First-principles data

Ru(0001) on VC(001) (rock salt structure) by r²SCAN+rVV10 => work of separation W_sep 3.58 J/m2, interfacial work of adhesion (bounded above by 2γ of the metal) 3.58 J/m2, Young's contact angle 84 °, interfacial distance 1.68 Å
P63/mmc Nb2GaC(10-10) on Fm-3m SrTe(100) by r²SCAN+rVV10 (remark: this method failed a lab check: work of separation) => work of separation W_sep 0.83 J/m2
F-43m NdPdBi(110)/Aea2 Si2CN4(100) by r²SCAN+rVV10 => work of separation W_sep 1.44 J/m2, shortest interatomic distance across the interface 2.18 Å, interfacial dipole -1.37 eV
Al(001) on HfSi2(101) (C49 structure) by r²SCAN+rVV10 => work of separation W_sep 2.07 J/m2, interfacial work of adhesion (bounded above by 2γ of the metal) 2.07 J/m2, Young's contact angle 43 °, interfacial distance 1.75 Å